Simulation summary

BEEF-vdW predicts that Cd_Pd (next to 7 Au, 3 Cu and 2 Pd) in Pd2Au2Cu intermetallic (#12) (x_Cd = 25%) has a DOS within ~0.4 eV of EF of 0.365 states/eV per atom. HSE06 gives InGa4PAs4 (100) (#44) (8.1 Å thick) an electron affinity (EA) of 3.74 eV. HSE06 predicts that the (100) surface plane of La2Rh2In intermetallic (#127) (3.8 Å thick) has a calculated energy band gap of 0.00 eV. r²SCAN+SOC predicts that TaMo intermetallic (#139) has a calculated energy band gap of 0.00 eV. PBEsol predicts that cesium rubidium sodium arsenide (Cs3RbNa2As2) (#156) has an atomic volume of 38.0 Å^3/atom. PBEsol gives As substituting for Ge (9-fold site) in Sc3Ni4Ge4 (Immm) (1 in 12) a substitution energy E_sub of -0.66 eV. r2SCAN gives the (10-10) surface of Fe2Rh3Cu (P-3m1) (10.8 Å film) a calculated energy band gap of 0.00 eV. MS-B86bl gives Ag substituting for Mg in MgNiIn5 (P4/mmm) (1 in 4) (remark: doubtful: it includes the strain energy of another functional's geometry) a substitution energy E_sub of 0.62 eV. LDA gives the (100) surface plane of WZnAl2 intermetallic (#119) (3.7 Å thick) (remark: doubtful: it includes the strain energy of another functional's geometry) a γ_surf of 2.39 J/m^2. r2SCAN gives the (11-20) surface of Ge9C (R3m) (3.9 Å film) a nearest-neighbor distance averaged over all atoms of 2.258 angstrom, a vertical distance between the film's topmost and bottommost nuclei of 2.819 angstrom and a minimum interatomic distance of 1.899 angstrom. HSE06 predicts that GaAl4N5 (I4/m) has an atomic volume of 8.4 Å^3/atom. r2SCAN predicts that F substituting for O in Zr5Pb3O (P63/mcm) (1 in 4) has a substitution energy E_sub of 1.07 eV. HSE06 gives cadmium zinc telluride (CdZn6Te7) (#160) a calculated max. energy gap near EF of 1.911 eV and a calculated occupied-unoccupied gap of 1.911 eV. LAK gives Sb_Si (8-fold site) in ruthenium silicide (Ru5Si3) (#55) (on 1 of 12 sublattice sites) a DOS within ~0.4 eV of EF of 0.668 states/eV per atom. HSE06 predicts that a (101) surface slab of BaCaAsF (thickness: approx. 8 Å, indexing: ordered cell, substitution: Zn for outermost Ca) has a calculated energy band gap of 1.69 eV. HSEsol gives Fr2ScInCl6 (Fm-3m) a calculated energy band gap of 3.89 eV. rVV10 gives zirconium titanium sulfide (Zr2TiS6) (#164) a calculated max. energy gap near EF of 0.349 eV and a calculated occupied-unoccupied gap of 0.349 eV. evGW@r²SCAN predicts that Bi4SnSiO10 (#8) has a strong-absorption onset (α = 10 μm⁻¹) of 4.852 eV, a reflectance (589 nm) of 12.96 %, an index of refraction at 589 nm of 2.125, a k (589 nm) of 0.000, an index of refraction at 193 nm of 2.671 and a k (193 nm) of 1.253. HSE06 gives a (110) surface slab of RuPt3 intermetallic (approx. thickness: 10 Å, orientation: {100} (parent cubic basis), substitution: Au for outermost Pt) (remark: doubtful) a WF of 4.96 eV. SevenNet-0 (machine-learned potential) predicts that a neutral Zr vacancy in ZrTi5C6 (P4/mmm) (48-atom cell, from the pure elements) has a ΔEf of 6.90 eV. r2SCAN gives Hf_Nb in NbW4Mo intermetallic (#38) (on 1 of 6 sublattice sites) a DOS within ~0.4 eV of EF of 0.407 states/eV per atom. PBEsol gives AlGa3O4 (C2) an electron effective mass of 0.32 mₑ. optB88-vdW gives H_i^{0} in Ga3BAs4 (#156) (32-site supercell, all Δμ = 0 relative to the elemental phases) (remark: doubtful: it includes the strain energy of another functional's geometry) a ΔEf of 0.29 eV. PBEsol gives Se_Te in bismuth oxytelluride (Bi2O2Te) (#139) (on 1 of 5 sublattice sites) a DOS within ~0.4 eV of EF of 0.075 states/eV per atom.